DFT results

When an ordered alloy with nitrogen at a site fraction x = 1/8 on the phosphorus sublattice of InP in F-43m, #216 (electrically neutral F-43m cell of In8P7N, shear loading along [11-2] on (111), fully relaxed apart from the imposed shear) is calculated with r²SCAN, the strain energy (at 1.4% shear strain) is 0.4 meV/atom, the strain energy (at 3.5% shear strain) is 2.4 meV/atom, the strain energy (at 7% shear strain) is 9.2 meV/atom, the strain energy (at 10.5% shear strain) is 20.0 meV/atom, the strain energy (at 14% shear strain) is 34.0 meV/atom and the strain energy (at 17.5% shear strain) is 50.8 meV/atom.
When Co on B's site in BN in F-43m (charge +1, spin 1/2, about Cs symmetry, nucleus: N with 3 B at 1.52 to 1.57 Å and 1 Co at 1.74 Å, 1.74 Å from the atom with the most spin) is calculated with PBEsol on HSE06 geometries, the isotropic ¹⁴N hyperfine coupling a is 5.49 MHz, the axial ¹⁴N hyperfine coupling b (A∥ = a + 2b) is 7.15 MHz, the quadrupole coupling eQVzz/h of ¹⁴N is -0.68 MHz and the net spin on the atom (in its Voronoi cell) is 0.110 electrons.